DFT results

compound	symmetry	theory	density [g/cm³]	energy above competing phases [meV/atom]	cohesive energy [eV/atom]	states at Fermi level [per eV per atom]
Fe4Pd7Ga	Pmmm	r²SCAN	10.18	63	4.38	0.61